Calculated properties

Q: What does PBEsol+DMFT give for RuInPb (space group Imma)?
A: The maximum dynamically screened moment of a d shell in the paramagnetic state is 0.144 μ_B, the largest instantaneous d-shell magnetic moment is 1.467 μ_B and the m*/m_band is 1.155.

Q: What does PBEsol+DMFT give for a neutral carbon vacancy (Vac_C) in VW2CN2 (space group P3m1) (simulation box of 24 atoms)?
A: The maximum dynamically screened moment of a d shell in the paramagnetic state is 0.204 μ_B and the largest instantaneous d-shell magnetic moment is 1.763 μ_B.

Task: estimate the PBEsol+DMFT result for boron on the carbon site (B_C) (next to 6 V) in VTaCSi (space group P-3m1) (substituted fraction x = 1/8).
Answer: maximum dynamically screened moment of a d shell in the paramagnetic state 0.108 μ_B and largest instantaneous d-shell magnetic moment 1.767 μ_B

Task: estimate the PBEsol+DMFT result for RuIr (space group Pmma).
Answer: maximum dynamically screened moment of a d shell in the paramagnetic state 0.099 μ_B, largest instantaneous d-shell magnetic moment 1.578 μ_B and m*/m_band 1.108

Task: estimate the PBEsol+DMFT result for the (100) surface of Co3Si (space group I4/mmm) (7.1 Å thick film).
Answer: maximum dynamically screened moment of a d shell in the paramagnetic state 1.498 μ_B and largest instantaneous d-shell magnetic moment 1.813 μ_B

Q: What does PBEsol+DMFT give for BaMn2Bi2 (space group I4/mmm) (remark: not the ground state)?
A: The maximum dynamically screened moment of a d shell in the paramagnetic state is 3.701 μ_B and the largest instantaneous d-shell magnetic moment is 3.801 μ_B.

Task: estimate the PBEsol+DMFT result for palladium(III) oxide (Pd2O3) (space group Cmmm).
Answer: maximum dynamically screened moment of a d shell in the paramagnetic state 1.015 μ_B and largest instantaneous d-shell magnetic moment 1.411 μ_B

Task: estimate the PBEsol+DMFT result for carbon on the oxygen site (CO) in η-carbide-type Ti3Cu3O (substituted fraction x = 1/4).
Answer: maximum dynamically screened moment of a d shell in the paramagnetic state 0.300 μ_B and largest instantaneous d-shell magnetic moment 1.646 μ_B